Simulation summary

## rutile SnO2, beryllium incorporated on the tin sublattice, q = -2, Be displaced from the lattice site after relaxation
HSE06 results
smallest eigenvalue of the on-site force-constant matrix of Be: 4.6 eV/Å²
intermediate principal value of the onsite force-constant tensor Φii of the beryllium atom: 14.9 eV/Å²
on-site IFC of Be (stiffest axis): 15.0 eV/Å²